DFT results

Compound; Symmetry; Case; Functional; Result; experiment
ScRuZn5; P4/mmm; on the lattice of ScRuAl5; DFT (PBEsol); "density of states within about 0.2 eV of the Fermi level 0.675 states/eV per atom; elastic constant C11 112.9 GPa; elastic constant C12 37.46 GPa; elastic constant C13 84.33 GPa; elastic constant C33 90.22 GPa; elastic constant C44 55.63 GPa"; -
ZrNi2Si2; I4/mmm, #139; +2% biaxial strain parallel to (100), zero out-of-plane strain; hybrid DFT (HSE06); theoretical band gap 0.00 eV; -
CdSn5Te6; C2/m, #12; -; MACE-MPA-0 (machine-learned potential); formation energy -0.31 eV per atom; -
wurtzite zinc oxide; P63mc, #186; (10-10) biaxial strain, ε = +2.4%; hybrid DFT (HSE06); mean electron effective mass 0.24 electron masses; unstrained ZnO (P63mc): electron mass = 0.24 m_e (298 K)